DFT results

r2SCAN predicts that Co3Ga (Immm) has a net magnetic moment of 1.3 μB per atom.